Ni2PdAsTe (P2_1/m, monoclinic) by SevenNet-0 (machine-learned potential) → shear modulus (Hill average) 14.57 GPa, Young's modulus (Hill average) 41.10 GPa, Poisson's ratio (Hill average) 0.410, longitudinal speed of sound in a polycrystal 3.433 km/s, transverse speed of sound in a polycrystal 1.338 km/s, elastic Debye temperature 174.3 K
VBr3 (vanadium bromide) (C2/m, monoclinic), spins ferromagnetic by SOGGA11 (remark: doubtful: it includes the strain energy of another functional's geometry) → formation energy -0.74 eV/atom [measured: VBr3 (R-3): formation enthalpy = -433.5 kJ/mol (298 K)]
Ta-Zr compound Ta4Zr (I4/m, tetragonal) by PET-OMat-S (machine-learned potential) → elastic constant C44 31.80 GPa, Poisson's ratio (Hill average) 0.401, longitudinal speed of sound in a polycrystal 3.701 km/s, transverse speed of sound in a polycrystal 1.507 km/s, elastic Debye temperature 189.9 K
C8H26Al2N4 (P-1, triclinic), at 3 GPa by HSE06+D3 → computed smallest direct gap 5.279 eV
Mn-Al-Au compound Mn2AlAu (P4/mmm, tetragonal), on the lattice of Mn2AlZn by r2SCAN → magnetic moment 1.66 μB/atom
La-Zr-Ir compound LaZr2Ir2 (I4/mmm, tetragonal) by LDA (VWN) → computed band gap 0.00 eV
Sr2CuNiO3Se (P4/nmm) by MACE-MPA-0 (machine-learned potential) → shear modulus (Hill average) 31.51 GPa, Young's modulus (Hill average) 81.04 GPa, elastic constant C11 116.1 GPa, elastic constant C12 62.57 GPa, elastic constant C13 28.69 GPa, elastic constant C33 104.2 GPa
Be3CdS4 (beryllium cadmium sulfide) (P-43m, cubic), on the lattice of Be3ZnS4 by r2SCAN → Poisson's ratio (Hill average) 0.340, longitudinal speed of sound in a polycrystal 6.938 km/s, transverse speed of sound in a polycrystal 3.414 km/s, elastic Debye temperature 455.9 K
Pt4MgGa5 (Cm), +2% uniaxial strain along [001] by r2SCAN → density of states within about 0.2 eV of the Fermi level 0.245 states/eV per atom, energy relative to the unstrained cell 2.502 meV/atom, uniaxial stress, positive in tension 2.409 GPa
Hf3Zr3RuSb2 (P-62m) by PBEsol → formation energy -0.61 eV/atom
La-Ru-Sn compound LaRuSn (P4/nmm, tetragonal) by optB88-vdW (remark: doubtful: it includes the strain energy of another functional's geometry) → formation energy -0.49 eV/atom
WIr5 (Amm2) by PBEsol → formation energy -0.17 eV/atom